## Pt4RhCo (space group #65), superlattice period 1 + 1
GGA-PBEsol results
V/N: 14.1 Å³/atom

## Ga2Co3Fe (space group #65)
WC results
near-Fermi-level density of states (DOS, window half-width ≈ 0.4 eV): 0.585 states/eV per atom
spin polarization ratio near the Fermi energy: -1.81 %
maximum local spin moment: 2.841 μ_B

## AlAg (space group P-6m2), 1 + 1 superlattice
HISS results
K0: 97 GPa

## Al2NbTi (space group #123), superlattice period 3 + 3
BEEF-vdW results
remark: doubtful: the k-mesh, or the interpolation on it, may be too coarse
near-Fermi-level density of states (DOS, window half-width ≈ 0.4 eV): 0.669 states/eV per atom

## PtCoMg4Ba2 (space group #38), superlattice period 1 + 1
MACE-MPA-0 (machine-learned potential) results
VRH shear modulus G: 22.23 GPa
VRH-averaged elastic modulus E: 54.98 GPa
maximum zone-centre vibrational frequency of the computational cell: 258.2 cm^-1
ν (Hill average): 0.237
longitudinal wave velocity of the polycrystalline aggregate: 3.655 km s⁻¹
vt (polycrystal): 2.146 km s⁻¹

## CeKCsI5Br (space group #8), superlattice period 2 + 2
GGA-PBEsol results
orientationally averaged effective hole mass (harmonic average): 1.249 m0

## Co6Nb4SiGe (space group #164), superlattice period 1 + 1
MACE-MPA-0 (machine-learned potential) results
VRH shear modulus G: 93.77 GPa
VRH-averaged elastic modulus E: 247.1 GPa
maximum zone-centre vibrational frequency of the computational cell: 408.4 cm^-1
ν (Hill average): 0.318
longitudinal wave velocity of the polycrystalline aggregate: 6.310 km s⁻¹
vt (polycrystal): 3.261 km s⁻¹

## Al3Ru2 (space group #139)
LAK results
remark: doubtful: it includes the strain energy of another functional's geometry
formation energy from the elements: -0.81 eV atom⁻¹